Computed values

formula, space group, functional, cell volume per atom [Å3/atom]
zinc-blende GaSb, F-43m, CHGNet 0.3.0+D3(BJ) (machine-learned potential), 28.3